First-principles data

r2SCAN+rVV10 on rescaled PBEsol geometries run on Co (P6_3/mmc), ledge along [-12-10] characteristic of vicinal planes tilted towards (0001) from the (10-11) face, (10-12) vicinal slab, no reconstruction, step height 1 layer, terrace width 5.5 Å, short first interlayer spacing on the terrace, second-lowest-energy step-edge termination (PBEsol), minimum coordination number 7 at Co (remark: this method missed its lab check; depends on the convention for the terraces' area, here their perpendicular projection) finished: step formation energy per period = 278 meV, step formation energy per length = 112.6 meV/Å
LDA on rescaled PBEsol geometries run on Rh (Fm-3m), [1-10] step on the (110) surface, non-reconstructed (5 5 -1) vicinal slab, 1 ML step height, 9.4 Å terrace width (remark: the same calculation in r2SCAN+rVV10 missed its lab check; not converged with the slab's thickness or the k-mesh) finished: step formation energy per period = -2 meV, step formation energy per length = -0.6 meV/Å
RPBE on rescaled PBEsol geometries run on Pt (Fm-3m), close-packed ledge of type A, with a fourfold microfacet, on (111)-oriented surfaces, non-reconstructed (335) vicinal slab, 1 ML step height, 8.8 Å terrace width (remark: the same calculation in r2SCAN+rVV10 missed its lab check) finished: step formation energy per period = 266 meV, step formation energy per length = 94.2 meV/Å
r2SCAN+rVV10 on rescaled PBEsol geometries run on NiSi2, open step along [11-2] on the (111) surface, fluorite structure, unreconstructed, terrace ending in a whole Si-Ni-Si layer, one layer high, from the vicinal (597) surface with terraces 13.3 Å wide, second lowest-energy edge termination in PBEsol at midway chemical potentials, whose least coordinated atom is Si with 5 neighbours, with 1 more Si atom per period than the crystal and its terraces would have (remark: this method missed its lab check) finished: step formation energy per period (chemical potentials midway between the pure elements' limits) = 1259 meV, step formation energy per length (chemical potentials midway between the pure elements' limits) = 191.2 meV/Å, step formation energy per period (Ni-rich, at pure Ni's chemical potential) = 1531 meV, step formation energy per period (Si-rich, at pure Si's chemical potential) = 988 meV